With DFT-PBE, we obtain for FeCoZnSi (space group F-43m) (at 3 GPa) a magnetization M of 0.9 μB per atom.